DFT results

[PBEsol] Li₅AgSe₄ (C2/m): enthalpy of formation = -0.83 eV per atom